First-principles data

## kesterite Cu2ZnSnSe4 in I-4, +4.5% shear strain between [100] and [001]
r²SCAN results
E_strained − E_unstrained: 5.487 meV atom⁻¹
stress in shear: 1.680 GPa

## thortveitite-type In2O7Si2, uniaxially strained by -1% along [001]
MACE-MPA-0 (machine-learned potential) results
E_strained − E_unstrained: 0.487 meV atom⁻¹
uniaxial stress (tension positive): -1.244 GPa

## YIn5AlN7 in R3m, -1% biaxial strain in the (0001) plane
PBEsol results
E_strained − E_unstrained: 3.301 meV atom⁻¹
mean in-plane stress (negative in compression): -4.183 GPa

## CoCu4Nb in F-43m, No. 216, under biaxial strain of +3% in the (001) plane
HSE06 results
E_strained − E_unstrained: 20.17 meV atom⁻¹
mean in-plane stress (negative in compression): 8.251 GPa

## SC16 GaAs in Pa-3, +1.6% biaxial strain in the (001) plane
PBEsol results
E_strained − E_unstrained: 4.319 meV atom⁻¹
mean in-plane stress (negative in compression): 2.077 GPa

## rhombohedral Lu6MoO12 in R-3, No. 148, uniaxial [0001] strain of -3%, laterally clamped
PET-OMat-S+D3(BJ) (machine-learned potential) results
E_strained − E_unstrained: 10.73 meV atom⁻¹
uniaxial stress (tension positive): -9.484 GPa

## AgGa2PSe2 in I-4m2, No. 119, under biaxial strain of +0.5% in the (001) plane
r²SCAN results
E_strained − E_unstrained: 0.277 meV atom⁻¹
mean in-plane stress (negative in compression): 0.440 GPa

## VWZn in P3m1, +2% biaxial strain in the (11-20) plane
SevenNet-0 (machine-learned potential) results
E_strained − E_unstrained: 10.45 meV atom⁻¹
mean in-plane stress (negative in compression): 5.527 GPa

## MgRuCo2C in P4/mmm, +3% biaxial strain in the (001) plane
PBEsol results
E_strained − E_unstrained: 26.11 meV atom⁻¹
mean in-plane stress (negative in compression): 11.82 GPa

## Rh3Y2Zr2 in R-3m, No. 166, under biaxial strain of +0.5% in the (0001) plane
PET-OMat-S (machine-learned potential) results
E_strained − E_unstrained: 0.480 meV atom⁻¹
mean in-plane stress (negative in compression): 0.719 GPa

## γ-O2Te, shear strain of +4.5% between the [010] and [100] directions
r²SCAN results
E_strained − E_unstrained: 2.857 meV atom⁻¹
stress in shear: 1.281 GPa

## Al2B6N5P3 in P3m1, No. 156, uniaxially strained by -2% along [1-100]
PBEsol results
E_strained − E_unstrained: 4.157 meV atom⁻¹
uniaxial stress (tension positive): -7.434 GPa

## GaIn3N2Sb2 in Pm, +2.4% uniaxial strain along [001]
r²SCAN results
remark: doubtful
E_strained − E_unstrained: 1.668 meV atom⁻¹

## γ-tungsten oxide (O49W18), under biaxial strain of +0.75% in the (001) plane
PET-MAD-S 1.6 (machine-learned potential) results
E_strained − E_unstrained: 1.933 meV atom⁻¹
mean in-plane stress (negative in compression): 3.108 GPa

## GeIn4Sc5 in P4/mmm, No. 123, under biaxial strain of +1.5% in the (110) plane
PET-OMat-S (machine-learned potential) results
E_strained − E_unstrained: 3.068 meV atom⁻¹
mean in-plane stress (negative in compression): 1.456 GPa

## WInO4 in P-3m1, -3% biaxial strain in the (10-10) plane
r²SCAN results
E_strained − E_unstrained: 7.396 meV atom⁻¹
mean in-plane stress (negative in compression): -1.948 GPa